First-principles data

La2PtAs (Cmcm), (110) surface, 8.1 Å film by PBEsol -> density of states within about 0.2 eV of the Fermi level 0.717 states/eV per atom